Computed values

HSE06 hybrid DFT gives HfTiNb8 in Cmmm (+1.5% biaxial strain in the (010) plane) a calculated bandgap of 0.00 eV.